Simulation summary

With OFR2, we obtain for MgCdZnTe3 (Imm2) an atomic volume of 31.5 Å³/atom.
Calculations on La6TeS12 (R-3) with PET-OMat-S (machine-learned potential) yield a formation enthalpy of -1.67 eV per atom.
With DFT-r2SCAN, we obtain for Cd3Zn3SeTe5 (P3m1, #156) (1.5 GPa) an atomic volume of 29.9 Å³/atom.
With DFT-PBEsol, we obtain for CsBaCO3F (P-6m2, #187) a min. optical phonon freq. at Γ (imag. as negative) of 65.62 cm-1, an orientationally averaged electronic relative permittivity εr,∞ of 2.596, a long-wavelength index of refraction (isotropic average) of 1.611 and a birefringence n∥ − n⊥ relative to the optic axis of -0.110.